Calculated properties

Crystal & Symmetry & System & Theory & Energy at which optical absorption first reaches 10 per micrometre [eV] & Reflectance R at λ = 589 nm [%] & n at 589 nm & n at 193 nm & Imaginary part of the refractive index at 193 nm \\
\hline
In4Al2Sb3As3 & P-4m2 & +2.4% biaxial strain in the (001) plane, other dimensions held & HSE & 1.753 & 37.82 & 3.918 & 0.929 & 2.296 \\